DFT results

crystal; symmetry; theory; result
TiNbAs; No. 62; r2SCAN meta-GGA; "minimum Nb–As interatomic distance 2.58 Å; minimum Ti–As interatomic distance 2.65 Å"
CaLa3In4; No. 123; r2SCAN meta-GGA; "minimum Ca–In interatomic distance 3.29 Å; minimum La–In interatomic distance 3.43 Å"
KRuBr5; No. 2; r2SCAN+rVV10; "minimum Ru–Br interatomic distance 2.43 Å; minimum K–Br interatomic distance 3.30 Å"
Ce4NpS10; I4/m; r2SCAN meta-GGA; "minimum Np–S interatomic distance 2.81 Å; minimum Ce–S interatomic distance 2.84 Å"
Tl4PbSe3; No. 140; r2SCAN+rVV10; "minimum Tl–Se interatomic distance 2.99 Å; minimum Pb–Se interatomic distance 3.15 Å"
CsK2Mg3H9; R-3m; r2SCAN meta-GGA; "minimum Mg–H interatomic distance 1.96 Å; minimum Cs–H interatomic distance 2.98 Å; minimum K–H interatomic distance 3.00 Å"
Fr4ICl3; No. 65; r2SCAN+rVV10; "minimum Fr–Cl interatomic distance 3.48 Å; minimum Fr–I interatomic distance 3.78 Å"
CrNiB3; No. 63; r2SCAN meta-GGA; "shortest B–B distance 1.70 Å; minimum Ni–B interatomic distance 2.07 Å; minimum Cr–B interatomic distance 2.27 Å"
C9H11N3O2; P-1; r2SCAN+rVV10; "minimum H–N interatomic distance 1.04 Å; minimum C–H interatomic distance 1.08 Å; minimum C–N interatomic distance 1.16 Å; minimum C–O interatomic distance 1.22 Å; shortest C–C distance 1.36 Å"
CrSnS3; No. 11; r2SCAN+rVV10; "minimum Cr–S interatomic distance 2.41 Å; minimum Sn–S interatomic distance 2.50 Å"
CuAlO2; I-42d; r2SCAN meta-GGA; "minimum Al–O interatomic distance 1.76 Å; minimum Cu–O interatomic distance 2.11 Å"
RbTl2USe4; No. 10; r2SCAN+rVV10; "minimum U–Se interatomic distance 2.67 Å; minimum Tl–Se interatomic distance 3.12 Å; minimum Rb–Se interatomic distance 3.28 Å"